Compound; Symmetry; Case; Functional; Cell volume per atom [Å³/atom]
BaSrLaTaO6; Cm; uniaxial [001] strain of +3%; MACE-MPA-0 (machine-learned potential); 16.3
Ga6Al2Se5S3; P3m1; -; LDA; 22.5